DFT results

Calculations on a Ga atom (bonded to 4 O; 3.85 Å from the defect) at an O vacancy holding one H (charge -1; as H on metal; the missing O was bonded to 2 Ga and 1 Zn; nearest metals Ga at 1.8 Å, Ga at 1.9 Å, Ga at 3.1 Å, Ga at 3.1 Å and Zn at 3.3 Å) in amorphous Ga-Zn-O with Ga:Zn = 2:1 with HSE06 on r²SCAN geometries (remark: such values missed their lab check; a learned potential made the glass; metals trap two of the electrons) yield a C_Q(⁷¹Ga) of -23.6 MHz.